Simulation summary

LaCu₂Si₂ in I4/mmm
functional: r2SCAN
remark: not checked against measurements
ρ₀λ product along a (constant mean free path approximation): 16.3 ×10⁻¹⁶ Ω m²
resistivity–mean free path product for transport along c, constant-λ approximation: 13.5 ×10⁻¹⁶ Ω m²
ρλ averaged over directions at constant λ: 15.2 ×10⁻¹⁶ Ω m²

Ca₂Pt₂Cd in Immm
functional: TASK
remark: not checked against measurements
ρ₀λ product along a (constant mean free path approximation): 11.3 ×10⁻¹⁶ Ω m²
ρλ along the b axis at constant λ: 13.9 ×10⁻¹⁶ Ω m²
resistivity–mean free path product for transport along c, constant-λ approximation: 22.8 ×10⁻¹⁶ Ω m²
ρλ averaged over directions at constant λ: 14.7 ×10⁻¹⁶ Ω m²

ScPtGa in Pnma
functional: PBEsol
remark: not checked against measurements
ρ₀λ product along a (constant mean free path approximation): 9.27 ×10⁻¹⁶ Ω m²
ρλ along the b axis at constant λ: 13.2 ×10⁻¹⁶ Ω m²
resistivity–mean free path product for transport along c, constant-λ approximation: 23.0 ×10⁻¹⁶ Ω m²
ρλ averaged over directions at constant λ: 13.2 ×10⁻¹⁶ Ω m²

YCoSi₂ in Cmcm
functional: RPBE
remark: not checked against measurements
ρ₀λ product along a (constant mean free path approximation): 11.4 ×10⁻¹⁶ Ω m²
ρλ along the b axis at constant λ: 32.1 ×10⁻¹⁶ Ω m²
resistivity–mean free path product for transport along c, constant-λ approximation: 8.62 ×10⁻¹⁶ Ω m²
ρλ averaged over directions at constant λ: 12.8 ×10⁻¹⁶ Ω m²

YMg₂Cu₉ in P6₃/mmc, r2SCAN-optimized geometry
functional: PBEsol
ρ₀λ product along a (constant mean free path approximation): 19.8 ×10⁻¹⁶ Ω m²
resistivity–mean free path product for transport along c, constant-λ approximation: 7.97 ×10⁻¹⁶ Ω m²
ρ0λ from the directionally averaged conductivity in the constant-mean-free-path approximation: 13.3 ×10⁻¹⁶ Ω m²

CaAg2 in Imma
functional: LAK
remark: not checked against measurements
ρ₀λ product along a (constant mean free path approximation): 12.1 ×10⁻¹⁶ Ω m²
ρλ along the b axis at constant λ: 19.3 ×10⁻¹⁶ Ω m²
resistivity–mean free path product for transport along c, constant-λ approximation: 15.8 ×10⁻¹⁶ Ω m²
ρλ averaged over directions at constant λ: 15.1 ×10⁻¹⁶ Ω m²